Simulation summary

When the F_N defect near the interface of Si₃N₄ with the polar faces of GaN (distance from interface 1 1.2 Å, within GaN, (0001) Ga-face in contact with Si₃N₄) is calculated with r2SCAN meta-GGA (remark: one site in one model; the same calculation in HSE06 missed its lab check), the (+2/0) charge transition level above the VBM of GaN is 2.03 eV.
When a vacancy on the Ga site near the interface of SiO₂ on both polar surfaces of GaN (5.9 Å deep in GaN from interface 1, the Ga-polar (0001) face of GaN in contact with SiO₂, 4-fold N coordinated) is calculated with HSE06 hybrid DFT (remark: one site in one model; a metastable level; a broken-symmetry spin state; this method missed its lab check), the (+1/0) charge transition level above the VBM of GaN is 0.73 eV, the conduction band minimum of GaN minus the (+1/0) charge transition level is 2.48 eV, the defect level (+1/0) above EV of a-SiO₂ is 1.75 eV and the (+1/0) charge transition level below the CBM of amorphous SiO₂ is 5.73 eV.